DFT results

formula  space group  system  method  formation energy [eV per atom]
CrNbO4  I41md  -  r2SCAN meta-GGA  -2.71
Sr8PbCu7F32  Immm  -  r²SCANh  -3.14
PbSn(BO₃)₂  R3̄, #148  -  HSE06 hybrid DFT  -2.02
TlIn₃Al₈P₁₂  P1, #1  -  r2SCAN meta-GGA  -0.57
Er₇Ni₂Te₂  Imm2, #44  -  r²SCAN+rVV10  -0.76
Ir2InB2  I4/mmm  -  r2SCAN meta-GGA  -0.24
Ca₄Mn₂O₇  Cmce, #64  -  r2SCAN meta-GGA  -2.82
AgGa₅Se₄S₄  P4̄2m, #111  -  r2SCAN meta-GGA  -0.69
Ca₂AgGaTe₄  I4̄2m, #121  -  r²SCAN+rVV10  -0.89
AuHf₈Ti₁₅O₄₈  Cm, #8  -  r2SCAN meta-GGA  -3.28
Pd₁₅TcSe₃₂  P1, #1  without spin polarization  r2SCAN meta-GGA  -0.29
Cr₄OsGaC₂  Pmmn, #59  without spin polarization  r2SCAN meta-GGA  0.08
Zr₃AlO  Cmcm, #63  -  r²SCAN+rVV10  -1.45
Mn₅Cd₂Si  I4/mmm, #139  -  r2SCAN meta-GGA  -0.05
La₃BiO₇  Cmcm, #63  -  r2SCAN meta-GGA  -2.92
Sc5Zr4N10  C2/m  -  r2SCAN meta-GGA  -2.00
LiMnI₃  R3̄, #148  -  r²SCAN+U  -1.03
Ta₂V₃Os  P6₃/mmc, #194  -  r2SCAN meta-GGA  -0.35
ZrTaN  P4/nmm  -  DFT (PBEsol)  -1.26
half-Heusler TiPtGe  -  -  r2SCAN meta-GGA  -0.97
Y₁₆CuZn₇S₃₂  P4̄3m, #215  -  r²SCANh  -1.95
NbMo₅  Cmmm, #65  -  r2SCAN meta-GGA  -0.07
NbTeSe  P2₁/m, #11  -  r²SCAN+rVV10  -0.74
Ca2GeO4  Pnma  -  r2SCAN meta-GGA  -2.80